When HfZr2N4 in Cmcm is calculated with r2SCAN shifted to the HSE06 gap, the refractive index at 589 nm for light polarized along a is 3.69, the refractive index n_b at 589 nm is 3.16 and the c-axis refractive index at 589 nm is 3.16.
When Rb2K2PuO6 in C2/m is calculated with r2SCAN shifted to the HSE06 gap + spin-orbit coupling, the n(589 nm) at 22° from the a axis is 1.88, the refractive index (589 nm, 43° from c) is 1.89 and the refractive index n_b at 589 nm is 1.94.
When TlCuPu2Se4 in Cmcm is calculated with r2SCAN+rVV10 shifted to the HSE06 gap, the refractive index at 589 nm for light polarized along a is 3.28, the refractive index n_b at 589 nm is 3.09 and the c-axis refractive index at 589 nm is 2.98.
When Na4PoS in I41/amd is calculated with r2SCAN+rVV10 shifted to the HSE06 gap, the n_⊥c (λ = 589 nm) is 2.21 and the c-axis refractive index at 589 nm is 2.23.
When K2YbMgAs2 in P-4m2 is calculated with r2SCAN+rVV10 shifted to the HSE06 gap, the n_⊥c (λ = 589 nm) is 2.78 and the c-axis refractive index at 589 nm is 2.65.
We ran r2SCAN+rVV10 shifted to the HSE06 gap on C14H14ClNO4 in P-1 and found that its n(589 nm) at 25° from the a axis is 1.56, its index of refraction at 589 nm for light polarized almost perpendicular to the ac-plane is 1.95 and its refractive index (589 nm, 41° from c) is 2.23.
We ran r2SCAN shifted to the HSE06 gap on RaPuO4(OH)·H2O in P-1 and found that its refractive index at 589 nm in a direction 58° from the b axis is 1.79, its refractive index at 589 nm in a direction 36° from the b axis is 1.99 and its n(589 nm) at 17° from the a axis is 2.05.
When ZrTiRh2Sb2 in Pm is calculated with r2SCAN shifted to the HSE06 gap, the refractive index at 589 nm normal to the ab plane is 5.05, the refractive index at 589 nm for light polarized along a is 5.10 and the refractive index n_b at 589 nm is 5.12.